Simulation summary

At the r²SCAN+rVV10 level, adsorbed H2O on Si(111):CH3 with every surface Si site bearing one CH3 (undissociated, 0.87 molecules/nm²) shows a surface deformation energy of 0.00 eV, a deformation energy of the adsorbate of 0.00 eV, an E_int between the deformed adsorbate and surface of -0.13 eV, a change in nonlocal dispersion energy on adsorption of -0.05 eV, a ΔZPE_ads of 0.03 eV and a highest harmonic vibrational frequency of the adsorbate of 3890 cm⁻¹.

At the r²SCAN+rVV10 level, HCl/(2×2)-O/Ru(0001) with a quarter monolayer of hcp-site O (undissociated, 0.99 molecules/nm²) (remark: at best metastable, as a reacted form is lower in r2SCAN+rVV10) shows a surface deformation energy of 0.05 eV, a deformation energy of the adsorbate of 0.02 eV, an E_int between the deformed adsorbate and surface of -0.81 eV, a change in nonlocal dispersion energy on adsorption of -0.22 eV, a ΔZPE_ads of 0.05 eV and a highest harmonic vibrational frequency of the adsorbate of 2489 cm⁻¹.